Computed values

[HISS] substitutional F at the O site in amorphous Ga2O3, n-type limit (E_F at the CBM), ½F2 and ½O2 reservoirs, O site with pre-defect bonds to Ga of 1.86, 1.94, 2.05 and 2.08 Å (remark: a learned potential made the glass; not checked against measurements; one site in one model; the ion has left its site, so it's more like an interstitial near a neutral vacancy): ΔE_f (charge -1) = 0.40 eV
[transition-state theory on r2SCAN+rVV10] hydrogenated amorphous silicon carbonitride (SiCN:H) with 39% H (modelled as Si36N22C28H54), reaction Si-CH3 + H2O → Si-OH + CH4 of one molecule with one Si-CH3 bond, at one 1.86 Å bond picked for a low transition state, with the attacked Si bonded to 3 N and 1 C, and the leaving C to 3 H and 1 Si at angles of 109°, 112° and 113° to the bond (remark: not checked against measurements; the glass is a bond-switching model; no tunnelling or back reaction): log10 of the frequency factor in s⁻¹ at 900 °C, zero-point term included = 10.7